- aqueous-phase scission of the silicon–oxygen bond in SiF₃-OSi(OH)₃ (a molecular model for SiO₂) by H₃PO₄, no added explicit water, 1 mol L⁻¹ etchant, associative reaction path: LC-ωPBE-D3(BJ)/SMD//B3LYP-D4 (remark: this method missed its lab check; the change with temperature is unreliable) log₁₀(k_TST/s⁻¹) per bond (80 °C, [etchant] = 1 M) 2.8, log₁₀(k_TST/s⁻¹) per bond (160 °C, [etchant] = 1 M) 2.9
- 4-layer GaS with AbbA BccB CbbC BccB stacking, stacking written from the bottom layer up, anion sites capitalized: rev-vdW-DF2 with spin-orbit coupling (remark: not checked against measurements) VBM relative to the vacuum level above (at 0.10 of the way from Γ to K) -5.934 eV, VBM weight on layer 1 from the bottom 14 %, VBM weight on layer 2 from the bottom 37 %, VBM weight on layer 3 from the bottom 36 %, VBM weight on layer 4 from the bottom 13 %, energy of the conduction band bottom at the zone centre with the top-side vacuum level set to zero -4.175 eV
- antipolar orthorhombic (Pbca) ZrO2 with Ti on 12.5% of the cation sites, clamped to the polar phase's (111) plane at +2% biaxial strain, in its own lowest orientation, one quasi-random Zr28Ti4O64 cell: r²SCAN+rVV10 effective coordination of Ti atoms 6.2, mean interatomic distance from Ti to its bonded neighbors 2.049 angstrom, effective coordination of Zr atoms 6.8, mean interatomic distance from Zr to its bonded neighbors 2.159 angstrom, effective coordination of O atoms 3.4, mean interatomic distance from O to its bonded neighbors 2.140 angstrom
- H at an O vacancy site in amorphous In Hf oxide with In and Hf in the atomic ratio 5:1, site average: DD-PBE0 (remark: a learned potential made the glass; not checked against measurements; in r2SCAN it would probably ionise first at some sites) minimum barrier for a single hop converting M–H to hydroxyl, q = +1 1.23 eV, lowest Em for one H jump from metal to metal, charge +1 1.19 eV
- gas-phase reaction AlCl₃ + CH₃CH₂OH → Al(CH₃CH₂O)Cl₂ + HCl: ωB97X-D3(BJ) reaction entropy ΔSr (298 K, 1 bar) -5.9 J/(mol K), ΔZPE of reaction -10.0 kJ/mol
- Ti_i in amorphous Ru₄₆W₂₈N₂₆, initial guess: largest voids, structure relaxed, mean across sites: RPBE on r²SCAN geometries (remark: the same calculation in r2SCAN missed its lab check; a learned potential made the glass; other atoms move most in some hops; some hops don't start from their lowest state; the glass settled further at some sites; single hops understate the barrier to diffusion) smallest single-jump activation barrier 1.15 eV, E_sol at the saddle point of the easiest hop, referenced to bulk Ti -0.22 eV
- clean Ru(0001), ordered monolayer of the alcohol C10H5F17O (R-OH → RO* + ½ H2, R = 1H,1H,2H,2H-perfluorodecyl), 2.65 molecules/nm², 1 per cell: optB88-vdW on rev-vdW-DF2 geometries (remark: this kind of calculation missed its lab check; such changes were mostly too negative; noisy by about 0.05 eV) ΔΦ -0.70 eV
- monoclinic hafnium dioxide (No. 14), vacancy-H pair (V_O–Hᵢ), O site surrounded by 4 Hf atoms averaging 2.20 Å away, m_tot(q = -1) = 0 μB, m_tot(q = -2) = 1 μB: DD-r²SCAN (remark: the host also self-traps holes; such values missed their lab check) emission linewidth at 0 K for hole capture by the -2 charge state 0.47 eV